DFT results

We ran r2SCAN on tetragonal IrPdIn<sub>2</sub> (P4/mmm) and found that its mean Bader charge (Ir) is -1.00 e, its mean Bader charge (Pd) is -0.56 e and its mean Bader charge (In) is 0.78 e.
We ran r2SCAN on monoclinic Na<sub>2</sub>Mn<sub>2</sub>S<sub>3</sub> (C2/c) and found that its mean electron effective mass is 4.50 m_e.
When ahlfeldite (NiSeO<sub>3</sub>·2H<sub>2</sub>O) is calculated with r2SCAN+U, the distance to the next valence band of its spin is 0.00 eV.
We ran r2SCAN on tetragonal BaRuIrB<sub>2</sub> (I-4m2) and found that its plasma frequency is 3.49 eV, its rms Fermi velocity is 3.81 ×10⁵ m/s, its resistivity times mean free path is 17.9 ×10⁻¹⁶ Ω m², its lowest plasma frequency is 1.37 eV, its highest plasma frequency is 4.17 eV and its resistivity times mean free path along best axis is 12.7 ×10⁻¹⁶ Ω m².
When monoclinic Ag<sub>3</sub>RuBr<sub>2</sub>F<sub>6</sub> (C2/m) is calculated with r2SCAN, the Neel temperature is 11 K, the mean field temperature is 18 K, the Curie Weiss temperature is -29 K, the magnon bandwidth is 4.1 meV, the fastest magnon speed is 3.2 km/s and the slowest magnon speed is 0.55 km/s.
When trigonal SrInGaF<sub>6</sub> (P312) is calculated with r2SCAN (remark: elastically unstable), the elastic constant (C11) is 58.6 GPa, the elastic constant (C12) is 59.9 GPa, the elastic constant (C13) is 19.7 GPa, the elastic constant (C33) is 21.1 GPa, the elastic constant (C44) is 7.4 GPa and the elastic constant (C15) is 2.5 GPa.
We ran r2SCAN+U on Na4CoO3 (Cc) and found that its net magnetic moment is 0.00 μB/atom.
We ran r2SCAN on triclinic Mg<sub>13</sub>Pt<sub>2</sub> (P-1) and found that its volume is 21.1 Å³/atom.